First-principles data

r2SCAN+rVV10+SOC run on AuCuSi (F-43m), (110) surface, 4.0 Å film finished: work function φ = 4.68 eV